Computed values

crystal & case & functional & remark & ETS relative to neutral site + H₂O(g) [eV] \\
\hline
normal Zr-O bond at the orthorhombic Hf₀.₅Zr₀.₅O₂(100)/amorphous SiO₂ interface & 0.6 Å into the orthorhombic Hf0.5Zr0.5O2 from interface 1, total charge 0, reaction: Zr-O + H2O → Zr-OH + H-O & HSE06 & one path at one site in one model; a route with other bond changes is lower; not checked against measurements & 0.48 \\